Calculated properties

At the SevenNet-l3i5 (machine-learned potential) level, In4SbP3 (space group P-43m, No. 215) shows a formation enthalpy of -0.18 eV atom⁻¹.
According to DFT (PBEsol), HfTi2O6 (space group P-3m1) has a formation enthalpy of -3.14 eV atom⁻¹.
At the optB86b-vdW level, Sn2GeSi5 (space group Pm, No. 6) (remark: doubtful: it includes the strain energy of another functional's geometry) shows a formation enthalpy of 0.10 eV atom⁻¹.
At the r²SCAN+rVV10 level, WVP2I2 (space group P-6m2, No. 187) (remark: doubtful: it includes the strain energy of another functional's geometry) shows a formation enthalpy of 0.20 eV atom⁻¹.
According to rev-vdW-DF2, CdSnO2 (space group P4mm, No. 99) has a formation enthalpy of -1.12 eV atom⁻¹.
According to revPBE, Ba2ZrFeO6 (space group Fm-3m, No. 225) (remark: doubtful: it includes the strain energy of another functional's geometry) has a formation enthalpy of -2.37 eV atom⁻¹.
According to DFT (PBEsol), HfTiMoN3 (space group P3m1, No. 156) has a formation enthalpy of -1.40 eV atom⁻¹.
According to DFT (PBE), HfMnPb2Si2 (space group C2/m) (remark: doubtful: it includes the strain energy of another functional's geometry) has a formation enthalpy of 0.25 eV atom⁻¹.